Simulation summary

DFT-HSE06 predicts that the (11-20) surface plane of Rh₃Cu (P-6m2, No. 187) (4.0 Å film) has a work function of 4.15 eV.

DFT-PBEsol gives a Zn(Al) center in ZrIrNiAl (F-43m, No. 216) (1 in 8) a substitutional energy of 0.83 eV.

vdW-DF-C09 predicts that a Nᵢ× center in Y₅Si₃ (I4/mcm, No. 140) (32-atom cell, Y-rich) (remark: doubtful: it includes the strain energy of another functional's geometry) has a formation energy of -3.62 eV.

DFT-PBEsol predicts that a Laᵢ× center in La₆Al₂O (Fm-3m, No. 225) (36-atom cell, from the pure elements) (remark: doubtful) has a formation energy of 1.72 eV.

r2SCAN+rVV10 gives RuPd₂O₆ (P-31m, No. 162) a heat of formation of -0.62 eV per atom.

evGW0@r2SCAN predicts that a Ga(Al)× center (site 1 of 3) in YGaAl₆N₈ (P-42m, No. 111) (32-atom cell) has a computed largest gap near EF of 4.042 eV and a computed HOMO-LUMO gap of 4.042 eV.

AM05 predicts that the (110) surface plane of HfTiCu (I4mm, No. 107) (4.3 Å film) has an electronic density of states near the Fermi level (within about 0.2 eV) of 1.674 states/eV per atom.

MACE-MPA-0 (machine-learned potential) predicts that ScGe₂ (Cmcm, No. 63) has a heat of formation of -0.58 eV per atom.

DFT (LDA) gives Sc4BiAsSe2 (P2/m) an electronic density of states near the Fermi level (within about 0.4 eV) of 0.467 states/eV per atom.

DFT-r2SCAN predicts that a V(Co)× center (8-fold site) in Ta₄Co₅Sb₅ (I-4, No. 82) (28-atom cell) has a mean outward NN displacement Δr around the defect of -0.050 Å and a largest atomic shift in the host crystal of 0.096 Å.

DFT-PBEsol predicts that the (10-10) surface plane of ScTi₂Zn₆ (P6/mmm, No. 191) (19.1 Å film) has a surface energy of 1.76 J m⁻².

DFT (LDA) gives a neutral Au vacancy in AuInSb (P3m1) (27-atom cell) an electronic density of states near the Fermi level (within about 0.4 eV) of 0.501 states/eV per atom.